DFT results

CsRbZn2Bi2 [P4mm] by MACE-MPA-0 (machine-learned potential) (remark: without LO-TO splitting) => highest Γ-point phonon frequency 119 1/cm
NbCoNiAl [F-43m], at 1.5 GPa by DFT-r2SCAN (remark: without LO-TO splitting) => highest Γ-point phonon frequency 314 1/cm